DFT results

A (102̄) slab of Al₂Te₄O₁₁ (P2₁/c) was studied in r2SCAN, where its E_surf equals 0.55 J/m².
Within r2SCAN, a (111) slab of pyrochlore yttrium hafnate is found to have an E_surf of 1.07 J/m².
sodium phosphide (Na₃P) (P6₃/mmc) was studied in HSE06+D3, where its E_form equals -0.47 eV atom⁻¹. When it is measured, the formation enthalpy is -32 kcal/mol (Na3As type).
Within r2SCAN with the coupling to phonons, MgAg₂In (Fm3̄m) is found to have a r2SCAN electronic specific heat coefficient γ, including any spin-orbit correction of 2.50 mJ/(mol K²).
Within r2SCAN with independent particles and HSE06's gap, where absorption reaches 1 per μm, Cd2GeO4 (R-3) is found to have an optical absorption edge taken at α = 1 μm⁻¹ of 3.22 eV.
Within r2SCAN, Cu2SiO3 (Cmc21) is found to have a crystal density of 4.72 g/cm3, a ΔE vs. competing phases of 149 meV per atom and a cohesion energy of 5.11 eV atom⁻¹.
β-cadmium oxalate was studied in r2SCAN+rVV10, where its ω_max(Γ) without LO-TO splitting equals 1626 cm^-1, its dominant Raman peak position (120–400 cm⁻¹ window) equals 180 cm^-1, its scattering efficiency S of the strongest band at Raman shifts from 120 to 400 cm⁻¹ equals 40.5 10⁻⁹ per cm and steradian, its fraction of the full spectrum's integrated Raman intensity due to the strongest line from 120 to 400 cm⁻¹ equals 11 % and its Raman efficiency summed over all non-longitudinal modes between 120 and 400 cm⁻¹ equals 117.0 10⁻⁹ per cm and steradian.
Y₄NiAu₃ (Pmm2) was studied in r2SCAN, where its crystal density equals 9.10 g/cm3, its ΔE vs. competing phases equals 13 meV per atom, its cohesion energy equals 4.72 eV atom⁻¹ and its total DOS at the Fermi energy equals 0.63 per eV per atom.
Within the bands' velocities (r2SCAN, with PBEsol's spin-orbit correction), Y₅TeS₅ (C2/m) is found to have a ħω_p (r2SCAN, incl. any SOC correction) of 4.03 eV.
Pd₃Zn₁₀ (Cm) was studied in r2SCAN, for the best-conducting or the mean polarisation, where its lowest plasmon energy (best-conducting or mean polarization) equals 13.19 eV.
Within r2SCAN, a (101) slab of V₅Ge₃ (I4/mcm) is found to have an E_surf of 1.79 J/m².
Within r2SCAN, Ca₃Au₂Ge₃ (Cmcm) is found to have a V/N of 22.1 Å3/atom.
Within a photodiode's simulation (drift-diffusion, with HSE06's gap and AMSET on r2SCAN's bands), Dy3AlS6 (Cmc21) (wavelength: 355, thickness: 2000, diameter: 80, bias: 5, gap: HSE06, bands: semilocal) is found to have a photodiode cut-off frequency of 1.73 GHz, a quantum efficiency at a wavelength of 355 nm of 100 %, a bandwidth-efficiency product of 1.72 GHz and a J_sat of 224.6 A/cm².
CuIn₅Se₄S₄ (C2) (temperature: 600, bands: hse06, carriers: electrons, doping: 19) was studied in perturbation theory (r2SCAN), where its AMSET input high-frequency relative permittivity equals 7.1.
Mg₇Sn₄ (Immm) was studied in r2SCAN+rVV10, with independent particles, where its extinction coefficient k of the film at 193 nm equals 1.89 and its refractive index n of the film at 193 nm equals 0.36.
Within r2SCAN, a (202̄1) slab of MoRu₃ (P6₃/mmc) is found to have a work function of 4.79 eV.
Within DD-r2SCANH with spin-orbit coupling, RbLiZnTe₂ (I4̄m2) is found to have a lowest direct band-to-band transition energy minus band gap in DD-r2SCANH of 0.00 eV.
Within r2SCAN, SrHf(BO3)2 (R-3) is found to have a lattice thermal conductivity along the a axis at 300 K from the Boltzmann transport equation with r2SCAN of 5.73 W/mK, a κph(300 K) parallel to b from the Peierls–Boltzmann equation at the r²SCAN level of 5.73 W/mK, a κph ∥ c (300 K, BTE, r2SCAN) of 3.55 W/mK, a mean free path above which phonons carry half of the heat at 300 K (Boltzmann transport, r²SCAN) of 23.0 nm, an isotopically pure average lattice thermal conductivity at 300 K (r2SCAN, BTE) of 5.06 W/mK and a proportion of heat-carrying phonon scattering due to four-phonon interactions in an r2SCAN BTE calculation at 300 K of 8.1 %.
Within a device simulation on DFT inputs, Na2Si2S5 (Cmcm) (wavelength: 355, thickness: 2000, diameter: 80, bias: 5, gap: HSE06, bands: semilocal, hole mobility: 0.8) (remark: with an input set by hand) is found to have a photodiode hole mobility μh of 0.8 cm²/(V s).
Within r2SCAN, LiAg3O4 (Cmmm) is found to have a V/N of 13.2 Å3/atom.
Within r2SCAN, Li2BaSiTe4 (I-42m) is found to have a crystal density of 4.49 g/cm3, a ΔE vs. competing phases of -25 meV per atom and a cohesion energy of 3.43 eV atom⁻¹.
Within r2SCAN+DMFT at 600 K with U = 5.7 eV, J = 1.1 eV and a fixed double counting, paramagnetic, with an assumed rate for phonons, Nb₂Mn₃Ni (P6₃/mmc) (u: 5.7, j: 1.1, double counting: fixed, bands: r2scan, kelvin: 600) is found to have a DMFT resistivity in the paramagnetic state at 600 K of 127 μΩ cm and a Seebeck coefficient S of the paramagnetic phase at T = 600 K from DMFT of 2 μV K⁻¹.
Zn₂Al₃CrO₈ (R3̄m) was studied in Boltzmann equation in r2SCAN+U (remark: without scattering by spins), where its lattice thermal conductivity anisotropy κ_max/κ_min at 300 K (r2SCAN+U, BTE) equals 1.15, its smallest principal value of the lattice thermal conductivity tensor at 300 K from the Boltzmann transport equation with r²SCAN+U equals 30.24 W/mK and its mean phonon thermal conductivity κph at 300 K calculated using r2SCAN with a Hubbard U correction equals 31.72 W/mK.
A (310) slab of MgZn₂S₃ (Cmc2₁) was studied in r2SCAN+rVV10, where its E_surf equals 0.66 J/m².
Within r2SCAN, Sc₂NiGaGe₅ (Amm2) is found to have a net spin moment of 0.00 μB/atom.
AgInSiTe4 (I-4) was studied in r2SCAN+rVV10, where its E_form equals -0.22 eV atom⁻¹.
Within r2SCAN, Sr₂BeO₃ (C2/c) is found to have a modulus of rigidity of 45 GPa and a Young's modulus E of 114 GPa.
CaFe₆Ga₆ (Immm) was studied in r2SCAN, where its V/N equals 14.4 Å3/atom.
Sc₃Ni₄Si₄ (Immm) was studied in r2SCAN, where its E_form equals -0.86 eV atom⁻¹.
ScInS3 (Cmc21) was studied in perturbation theory (r2SCAN), where its AMSET input high-frequency relative permittivity equals 6.2.
Within r2SCAN+rVV10, CrO(PO₄) (Pnma) is found to have a crystal density of 3.36 g/cm3, a ΔE vs. competing phases of 11 meV per atom and a cohesion energy of 5.21 eV atom⁻¹.
Zr₂B (R3̄m) was studied in G₀W₀@r2SCAN, where its τe at 2 eV (G₀W₀) equals 4.4 fs, its G0W0 electron inelastic scattering length at 2 eV equals 1.6 nm, its G0W0 electron inelastic scattering length at 5 eV equals 0.5 nm, its τh at 2 eV (G₀W₀) equals 3.4 fs and its inelastic scattering length of holes at 2 eV in the G0W0 approximation equals 1.1 nm.